DFT results

Task: estimate the r²SCAN result for SnCSi6 [P-42m].
Answer: Hill shear modulus 62.63 GPa, Hill Young's modulus EH 155.3 GPa, stiffness matrix element C11 167.4 GPa, stiffness matrix element C12 70.21 GPa, stiffness matrix element C13 66.10 GPa and stiffness matrix element C33 155.8 GPa

Task: estimate the PET-MAD-S 1.6 (machine-learned potential) result for BeZn5S4Te2 [Cm].
Answer: Hill shear modulus 31.78 GPa, Hill Young's modulus EH 82.08 GPa, ν (Hill average) 0.291, longitudinal wave velocity of the polycrystalline aggregate 4.822 km/s, polycrystalline shear wave velocity 2.617 km/s and Debye temperature from elastic constants 312.9 K

Q: What does PET-MAD-S 1.6 (machine-learned potential) give for AlGa3NSb3 [Pm, No. 6]?
A: The Hill shear modulus is 30.05 GPa, the Hill Young's modulus EH is 77.63 GPa, the frequency of the highest optical mode at Γ in the computed cell is 517.7 cm-1, the ν (Hill average) is 0.291, the longitudinal wave velocity of the polycrystalline aggregate is 4.314 km/s and the polycrystalline shear wave velocity is 2.341 km/s.

Q: What does MACE-MPA-0 (machine-learned potential) give for MgHfZn2 [Fm-3m]?
A: The Hill shear modulus is 51.88 GPa, the Hill Young's modulus EH is 128.7 GPa, the stiffness matrix element C11 is 127.7 GPa, the stiffness matrix element C12 is 60.08 GPa, the stiffness matrix element C44 is 69.10 GPa and the ν (Hill average) is 0.240.

Q: What does PET-OMat-S (machine-learned potential) give for AuInNiPd [Pmmm, No. 47]?
A: The Hill shear modulus is 49.91 GPa, the Hill Young's modulus EH is 133.7 GPa, the ν (Hill average) is 0.340, the longitudinal wave velocity of the polycrystalline aggregate is 4.081 km/s, the polycrystalline shear wave velocity is 2.010 km/s and the Debye temperature from elastic constants is 266.5 K.

Q: What does GGA-PBEsol give for CaCd7O8 [P3m1, No. 156]?
A: The Hill shear modulus is 15.73 GPa, the Hill Young's modulus EH is 44.72 GPa, the stiffness matrix element C11 is 135.7 GPa, the stiffness matrix element C12 is 102.8 GPa and the stiffness matrix element C13 is 88.63 GPa.

Q: What does MACE-MPA-0 (machine-learned potential) give for P4Sr3Zn2 [C2/m, No. 12]?
A: The Hill shear modulus is 30.38 GPa, the Hill Young's modulus EH is 76.30 GPa, the ν (Hill average) is 0.256, the longitudinal wave velocity of the polycrystalline aggregate is 4.743 km/s, the polycrystalline shear wave velocity is 2.717 km/s and the Debye temperature from elastic constants is 315.1 K.

Task: estimate the GGA-PBEsol result for BaHfO8Sb2 [C2/m, No. 12].
Answer: Hill shear modulus 24.65 GPa, Hill Young's modulus EH 60.71 GPa, ν (Hill average) 0.232, longitudinal wave velocity of the polycrystalline aggregate 3.545 km/s and polycrystalline shear wave velocity 2.095 km/s

Task: estimate the MACE-MPA-0 (machine-learned potential) result for ordered ZnSe0.5Te0.5 [P3m1, No. 156].
Answer: Hill shear modulus 20.91 GPa, Hill Young's modulus EH 54.81 GPa, stiffness matrix element C11 77.55 GPa, stiffness matrix element C12 38.41 GPa, stiffness matrix element C13 26.90 GPa and stiffness matrix element C33 94.26 GPa

Task: estimate the PET-OMat-S (machine-learned potential) result for BCaRu2Zn2 [P4/mmm, No. 123].
Answer: Hill shear modulus 57.74 GPa, Hill Young's modulus EH 147.6 GPa, stiffness matrix element C11 267.1 GPa, stiffness matrix element C12 48.81 GPa, stiffness matrix element C13 57.56 GPa and stiffness matrix element C33 160.5 GPa

Q: What does GGA-PBEsol give for Sr3BAsO3 [P63/mmc]?
A: The Hill shear modulus is 39.58 GPa, the Hill Young's modulus EH is 96.92 GPa, the stiffness matrix element C11 is 138.8 GPa, the stiffness matrix element C12 is 36.79 GPa and the stiffness matrix element C13 is 28.56 GPa.

Task: estimate the r²SCAN+rVV10 result for Sc2SeTe2 [R-3m].
Answer: Hill shear modulus 22.41 GPa, Hill Young's modulus EH 54.72 GPa, stiffness matrix element C11 88.54 GPa, stiffness matrix element C12 20.86 GPa and stiffness matrix element C13 12.18 GPa